Simulation summary

We ran r²SCAN on the (010) surface of Hf2CuGe [P21/m] (11.2 Å film) and found that its WF is 3.74 eV.
We ran PBEsol on the (010) surface of orthorhombic Nb3Ag2Se6Te [Amm2, No. 38] (5.1 Å thick) and found that its WF is 4.60 eV.
When the Ru_Nb defect in fergusonite lanthanum niobate [C2/c, No. 15] (12.5% Ru doping) is calculated with HSE06, the calculated ε(lowest unoccupied) − ε(highest occupied) is 2.091 eV, the cell spin magnetic moment is 1 Bohr magnetons and the maximum local spin moment is 0.554 Bohr magnetons.
We ran LDA on a sheet of InGaTe2 [P-3m1] (3 layers) (remark: doubtful) and found that its electron affinity χ is 4.54 eV.
We ran LDA+SOC on rhombohedral Sn2FeLiO6 [R3, No. 146] and found that its maximum local spin moment is 3.907 Bohr magnetons and its largest orbital moment magnitude on any atom is 0.020 Bohr magnetons.
When the H_i^0 defect in rhombohedral MoTi4C4N [R-3m, No. 166] (40-atom supercell) is calculated with HSE06, the mean density of states in a window of roughly ±0.4 eV centred on EF is 0.208 states/eV per atom.
We ran r²SCAN on the Mg_Ir^0 defect in monoclinic IrMgO4 [P21/c, No. 14] (24-atom host supercell, chemical potentials taken from the elemental phases) and found that its energy of formation is 0.12 eV.
We ran r2SCAN+D3(BJ)-ATM on the S_Se defect in tetragonal In2AgPSe2 [I-4m2, No. 119] (1 out of 10) and found that its calculated largest gap near EF is 0.380 eV and its calculated ε(lowest unoccupied) − ε(highest occupied) is 0.380 eV.
We ran LDA on Sn substituting for Al in Na2Al2SSe3 [C2] (1 in 8) (remark: doubtful: it includes the strain energy of another functional's geometry) and found that its substitution energy is 2.31 eV.
We ran BLYP on the (100) surface of Pb5SSe3Te [I4mm] (8.7 Å film) (remark: doubtful: it includes the strain energy of another functional's geometry) and found that its surface formation energy is 0.07 J m-2.
When Ti3VC2Sb2 [P3m1] is calculated with r2SCAN+SOC (remark: doubtful: it includes the strain energy of another functional's geometry), the formation enthalpy is -0.71 eV/atom.
When the v_O^0 defect (next to 2 V) in trigonal V2HfSr3O9 [P-3m1, No. 164] (30-atom host supercell, chemical potentials taken from the elemental phases) is calculated with r²SCAN, the energy of formation is 4.93 eV.
We ran HSE06+D3(BJ) on AlGaS2I2 [Pc] and found that its formation enthalpy is -1.05 eV/atom.
When the (100) surface of tetragonal OsLaGe3 [I4mm, No. 107] (8.8 Å thick) is calculated with HSE06 (remark: doubtful: it includes the strain energy of another functional's geometry), the surface formation energy is 1.28 J m-2.
When Au substituting for Mo (11-fold site) in Mo3Al8 [C2/m] (1 in 9) is calculated with r2SCAN+SOC, the substitution energy is 1.14 eV.
We ran LDA on cubic SnCe3S8 [Pm-3m, No. 221] (remark: doubtful: it includes the strain energy of another functional's geometry) and found that its formation enthalpy is -1.40 eV/atom.
When a (001)-oriented film of Fe2NiSe4 (roughly 10 Å in thickness, outermost Se sites occupied by Te) is calculated with PBEsol, the net spin moment is 0.52 μB/atom.
When the (10-10) surface of hexagonal Al3Pd2RhHf3 [P-62m, No. 189] (6.2 Å thick) is calculated with mBEEF, the mean density of states in a window of roughly ±0.2 eV centred on EF is 0.943 states/eV per atom.
When a neutral Cd-on-Ag antisite in RbAg3CdC6N6 [P312] (34-atom cell, from the pure elements) is calculated with PET-OMat-S (machine-learned potential) (remark: doubtful: it relaxed to a cell whose proportions differ from the given one's by over 8%), the energy of formation is 0.41 eV.
When the C_i^0 defect in rhombohedral Al2Ti3 [R-3m, No. 166] (35-atom supercell) is calculated with PBEsol, the mean density of states in a window of roughly ±0.4 eV centred on EF is 0.905 states/eV per atom, the spin polarisation in the vicinity of the Fermi level is -0.41 %, the cell spin magnetic moment is 5.492 Bohr magnetons and the maximum local spin moment is 0.522 Bohr magnetons.
We ran PBEsol on the v_Zr^0 defect in tetragonal Pt6VZr [P4/mmm, No. 123] (32-atom host supercell, chemical potentials taken from the elemental phases) and found that its energy of formation is 3.96 eV.
When monoclinic ZnPtCu3 [C2/c, No. 15] is calculated with r²SCAN, the cell volume per atom is 12.7 Å3/atom.
When rhombohedral Hf9Se2S16 [R3m, No. 160] (widely separated impurity pair) is calculated with rSCAN (remark: doubtful: it includes the strain energy of another functional's geometry), the pair binding energy (negative = bound) is -0.004 eV.
When orthorhombic HfCa5SrO8 [Immm, No. 71] is calculated with r²SCAN, the formation enthalpy is -3.36 eV/atom.